compound; symmetry; case; functional; remark; substitution energy [eV]
TiMoS2Te2; P-6m2; Br substituting for S, 1 in 8; r2SCAN+rVV10; doubtful: it includes the strain energy of another functional's geometry; 1.01